First-principles data

## clean (0001)-oriented α-Al2O3 surface, surface Al atom (bonded to 3 O, and to C of the adsorbate; 0.5 Å above the adsorbate-free surface's top heavy atom; one of 2 alike) beside intact adsorbed MgCp2, θ = 0.73 nm⁻²
r2SCAN on r2SCAN+rVV10 geometries results
remark: partly dissociated, with a bond stretched by over 18%
Bader effective charge of aluminum in the ground state: 2.44 e
atoms-in-molecules (AIM) charge on Al with the core vacancy present and its charge counted: 2.74 e